With DFT (r2SCAN), we obtain for the Ca₂BN₂F (2 1 0) surface in Pnma a surface energy of 0.67 J/m². With r2SCAN+U+rVV10, we obtain for the VTi₂O₅ (3 1 0) surface in C2/c a surface energy of 1.51 J/m². With DFT (r2SCAN), we obtain for the (010) surface of Sr2LuNbO6 in P21/c a surface energy of 1.28 J/m². With DFT (r2SCAN), we obtain for the BiSc₄Se₂ (0 2 3) surface in Cmcm a surface energy of 0.85 J/m². With r2SCAN+rVV10, we obtain for the V₃Ca₂O₈ (2 2 -1) surface in C2/m a surface energy of 1.01 J/m². Calculations on the (100) surface of Mg18Zn8TiO27 in R-3m with DFT (r2SCAN) yield a surface energy of 0.95 J/m². Calculations on the (001) surface of Ta18WGe11 in C2 with DFT (r2SCAN) yield a surface energy of 1.77 J/m². Calculations on the PtPd₂Nb (1 1 4) surface in I4/mmm with DFT (r2SCAN) yield a surface energy of 2.13 J/m². With DFT (r2SCAN), we obtain for the (01-13) surface of Mn4Fe2Ga3 in P-3m1 a surface energy of 1.46 J/m². With DFT (r2SCAN), we obtain for the (20-1) surface of Tl8HfTi7W8O40F8 in Cm a surface energy of 0.67 J/m². Calculations on the BiZnBaAs (1 0 1) surface in I4/mmm with r2SCAN+rVV10 yield a surface energy of 0.63 J/m². Calculations on the Au₂BaO₄ (2 1 1) surface in I4₁/a with DFT (r2SCAN) yield a surface energy of 1.19 J/m².